Simulation summary

| Crystal | System | Functional | Remark | log10(θ) at adsorption-desorption equilibrium for the intact molecule, 250 °C, reactions ignored |
|---|---|---|---|---|
| SiO2(101) (α-cristobalite, 4.9 Si-H/nm²) | butanethiol adsorbed, 1.63 nm² cell, gas at 10 Pa | transition-state theory on rev-vdW-DF2//r2SCAN+rVV10 | not checked against measurements | -9.7 |